Simulation summary

clean TiN(100) after replacing N with 2 O at 8.4 nm⁻², recoil ejection of TiO from the surface, single trajectory, E_recoil = 13.89 eV, whole-group kick of TiO (shared ligands counted) outward along the normal, 3 Ti-O + 1 O-Ti anchoring bonds, Ti depth 0.61 Å below the highest atom, 0.71 nm² cell at 0 K
functional: r²SCAN molecular dynamics
normal component of the TiO kinetic energy after 8.35 fs: 11.99 eV
normal component of the TiO kinetic energy after 17.56 fs: 9.92 eV
normal component of the TiO kinetic energy after 27.3 fs: 7.79 eV
normal component of the TiO kinetic energy after 37.92 fs: 5.63 eV
normal component of the TiO kinetic energy after 52.74 fs: 3.34 eV
normal component of the TiO kinetic energy after 68.64 fs: 1.92 eV